Computed values

| formula | symmetry | functional | bulk modulus [GPa] |
|---|---|---|---|
| LiLuPtSn | F-43m | SG4 | 111 |